Simulation summary

Within rev-vdW-DF2, solid Ti(C14H25N2)2(NMe2)2 (C14H25N2 has SMILES CC(=NC1CCCCC1)[N-]C1CCCCC1) (molecular crystal, P21, Z = 2 (primitive cell)) (remark: this method missed its lab check on differences between like compounds; this functional's sublimation energies depend on the pseudopotentials) is found to have a static energy of sublimation ΔE_sub, phonons and molecular vibrations excluded of 173.2 kJ mol⁻¹, an enthalpy of sublimation at 298 K, estimated as the static sublimation energy minus 2RT of 168.2 kJ mol⁻¹, a negative of the intermolecular lattice energy of 182.0 kJ mol⁻¹ and a conformational energy change from the in-crystal to the relaxed gas-phase geometry of -8.8 kJ mol⁻¹.